Compound; Space group; System; Functional; Remark; Result
elemental tantalum; Im-3m; complex of substitutional vanadium and a monovacancy, most stable configuration on the diffusion path; DFT (r2SCAN); "a rival form or path lies close; the same calculation in PBEsol missed its lab check"; relaxation volume ΔV_rel -11.9 Å^3
platinum dialuminide; Fm-3m; suspended 0.56 nm diameter [110]-oriented nanowire, 6 atoms per unit cell, composition Al₄Pt₂; PBEsol on rescaled r2SCAN geometries; "this method missed its lab check on elements' work functions; partly reconstructed from the ideal cut"; work function Φ 4.26 eV